Relaxed structures from a DFT study of the aqueous cleavage of the In-As bond of In(OH)2(H2O)-AsH2 (a cluster model of InAs) by water; 4 further explicit waters, hydrolysis

They can include metastable forms and fragments. Learned potentials proposed many of the starting structures.

The reactants' complex (1 As, 16 H, 1 In and 8 O atoms, singlet), relaxed in B3LYP-D4 in a continuum of water:
26
pbc="F F F"
O 0.957 1.085 -0.722
In 0.578 -0.98 -1.005
O -1.138 -0.902 -2.2
O -0.436 -1.22 0.958
As 2.543 -2.661 -1.117
O -2.416 0.524 1.189
O -0.823 2.648 0.486
O 1.422 -0.714 2.818
O -3.503 -0.313 -1.182
O 2.663 1.178 1.324
H 1.339 1.475 -1.524
H -1.181 -1.689 -2.765
H 0.219 -1.069 1.698
H -1.186 -0.563 1.094
H 3.232 -1.851 -2.213
H 1.817 -3.543 -2.13
H -2.899 0.286 0.359
H -1.925 1.352 0.963
H -0.158 2.097 -0.02
H -1.224 3.234 -0.172
H 2.034 -1.459 2.922
H 1.937 -0.02 2.326
H -2.62 -0.539 -1.607
H -3.883 0.384 -1.736
H 2.046 1.202 0.535
H 2.605 2.06 1.722

The products' complex (1 As, 16 H, 1 In and 8 O atoms, singlet), relaxed in B3LYP-D4 in a continuum of water:
26
pbc="F F F"
O -0.493 -0.067 2.184
In -0.065 1.097 0.518
O 0.362 0.151 -1.314
O 2.164 1.098 1.112
As -2.088 -2.427 -0.077
O -1.817 0.938 -2.678
O -2.327 1.177 -0.041
O -0.122 3.151 0.448
O 3.018 0.537 -1.411
O 1.911 -0.98 2.842
H -1.145 -0.74 1.927
H 0.22 -0.804 -1.209
H 2.047 0.324 -1.51
H 2.287 0.345 1.746
H -0.641 -2.787 -0.391
H -2.376 -1.97 -1.502
H 3.482 -0.3 -1.565
H -0.953 0.596 -2.314
H -2.592 -3.845 -0.327
H 2.671 0.87 0.29
H 0.757 3.5 0.659
H -2.235 0.174 -3.104
H 0.951 -0.732 2.698
H -2.348 1.108 -1.035
H 2.094 -0.781 3.772
H -2.763 0.369 0.28

An intermediate (1 As, 16 H, 1 In and 8 O atoms, singlet), relaxed in B3LYP-D4 in a continuum of water:
26
pbc="F F F"
O -0.646 -0.175 -1.564
In 0.096 -0.957 0.23
O -1.275 -2.057 1.37
O -0.752 0.816 1.369
As 1.165 -3.228 -1.039
O 0.01 3.115 0.266
O -0.554 2.349 -2.311
O 1.947 -0.33 0.957
O -3.273 -0.298 1.537
O 2.594 2.212 0.546
H -0.41 -0.769 -2.292
H -1.385 -2.942 0.992
H -2.644 -1.074 1.508
H -0.558 1.711 0.963
H 0.479 -3.731 -2.284
H 1.244 -4.519 -0.265
H -3.665 -0.317 2.422
H -0.198 2.946 -0.686
H 2.581 -3.161 -1.551
H -0.609 1.377 -2.059
H 2.639 -0.925 0.63
H 0.97 2.895 0.355
H 2.384 1.245 0.717
H -1.445 2.588 -2.606
H 3.032 2.523 1.352
H -1.728 0.706 1.443

The products' complex (1 As, 16 H, 1 In and 8 O atoms, singlet), relaxed in B3LYP-D4 in a continuum of water:
26
pbc="F F F"
O -1.181 1.416 -0.212
In 0.096 -0.003 -1.116
O 1.257 -1.737 -1.467
O 1.844 0.842 0.175
As -0.253 0.979 3.385
O 3.191 -1.474 0.292
O -1.775 -1.107 -1.97
O 0.518 1.101 -2.856
O -0.529 -1.226 0.784
O -3.563 0.436 -0.7
H -1.062 2.274 -0.647
H 1.576 -1.721 -2.382
H 0.048 -1.995 0.923
H 2.465 0.081 0.346
H 0.15 0.875 4.849
H 0.767 2.065 3.067
H -0.45 -0.689 1.604
H 4.062 -1.478 -0.132
H -1.381 1.965 3.644
H -1.846 -0.997 -2.932
H 1.205 0.646 -3.365
H 2.528 -1.682 -0.439
H -2.706 0.898 -0.43
H -2.573 -0.648 -1.583
H -3.917 0.046 0.113
H 1.53 1.133 1.047
